Computed values

## cubic VFeCoGa [F-43m], (001)-plane biaxial strain: +1.6%, cell clamped out of plane
SevenNet-0 (machine-learned potential) results
remark: without LO-TO splitting
top optical phonon: 189 cm-1